{"compound": "K2Ca2CuO8C2", "space_group": "Ccce", "method": "r2SCAN", "largest atomic moment [μB]": 0.50, "magnetisation [T]": 0.00, "lead of parallel spins over the best other order [meV per magnetic atom]": -65}
{"compound": "CrB2O4", "space_group": "P2_1/c", "method": "r2SCAN+U", "volume [Å³/atom]": 10.8}
{"compound": "HgBi2O2Se2", "space_group": "C2/m", "method": "HSE06+D3", "net moment [μB/atom]": 0.00}
{"compound": "SrLa2Se4", "space_group": "P2/m", "method": "HSEsol", "net moment [μB/atom]": 0.00}
{"compound": "Nb5SiB2", "space_group": "I4/mcm", "method": "r2SCAN", "volume [Å³/atom]": 14.2}
{"compound": "Cd3Tl2Se4", "space_group": "C2/c", "method": "HSE06", "calculated band gap [eV]": 2.15}
{"compound": "Cs2I3", "space_group": "P-3m1", "method": "HSE06", "calculated band gap [eV]": 2.80}
{"compound": "Mg6Ti8Nb4N17", "space_group": "I41/a", "method": "r2SCAN", "volume [Å³/atom]": 10.1}
{"compound": "ScCuSrTe3", "space_group": "Cmcm", "method": "HSEsol", "net moment [μB/atom]": 0.00}
{"compound": "Mn2Li2PN", "space_group": "P4mm", "method": "r2SCAN+rVV10", "largest atomic moment [μB]": 3.44, "magnetisation [T]": 0.00, "lead of parallel spins over the best other order [meV per magnetic atom]": -610}
{"compound": "TiLa2CaO6", "space_group": "P2_1/c", "method": "DD-r2SCANH with spin-orbit coupling", "excess of the least direct gap over the band gap by DD-r2SCANH [eV]": 0.05}
{"compound": "MoFeO4Cl", "space_group": "P4/nmm", "method": "PBE", "largest atomic moment [μB]": 3.63, "magnetisation [T]": 0.00, "lead of parallel spins over the best other order [meV per magnetic atom]": -27}
{"compound": "Ga3CuScLi3", "space_group": "R3m", "method": "r2SCAN", "density [g/cm³]": 4.74, "energy above competing phases [meV/atom]": 26, "states at Fermi level [per eV per atom]": 0.10}
{"compound": "MnNiS2", "space_group": "Pmc2_1", "method": "r2SCAN+rVV10", "density [g/cm³]": 3.97, "energy above competing phases [meV/atom]": 86, "cohesive energy [eV/atom]": 4.35}
{"compound": "La2O3Te", "space_group": "Cmm2", "method": "r2SCAN+rVV10", "net moment [μB/atom]": 0.00}
{"compound": "GdCe2Si6", "space_group": "P6/mmm", "method": "r2SCAN", "density [g/cm³]": 5.69, "energy above competing phases [meV/atom]": 15, "cohesive energy [eV/atom]": 5.08, "states at Fermi level [per eV per atom]": 0.69}
{"compound": "CoRbCsO3", "space_group": "Ama2", "method": "r2SCAN+U", "largest atomic moment [μB]": 2.84, "magnetisation [T]": 0.00, "lead of parallel spins over the best other order [meV per magnetic atom]": -291}
{"compound": "Fe3Mn2CoO8", "space_group": "Cm", "method": "r2SCAN", "density [g/cm³]": 5.20, "energy above competing phases [meV/atom]": 10, "cohesive energy [eV/atom]": 5.16}
{"compound": "KRu2As2", "space_group": "I4/mmm", "method": "r2SCAN", "net moment [μB/atom]": 0.00}
{"compound": "Mn4P2Se", "space_group": "I-4m2", "method": "r2SCAN+rVV10", "largest atomic moment [μB]": 4.15, "magnetisation [T]": 0.00, "lead of parallel spins over the best other order [meV per magnetic atom]": -237}
{"compound": "Co3O5B", "space_group": "P2/m", "method": "r2SCAN", "energy of formation [eV/atom]": -1.60}
{"compound": "Ag2TeSeS2", "space_group": "Cc", "method": "HSEsol", "net moment [μB/atom]": 0.00}
{"compound": "LaMn3Cr4O12", "space_group": "Im-3", "method": "HSE06", "energy of formation [eV/atom]": -2.38}
{"compound": "Co2SbTe", "space_group": "P-6m2", "method": "r2SCAN", "energy above competing phases [meV/atom]": 114, "states at Fermi level [per eV per atom]": 0.52}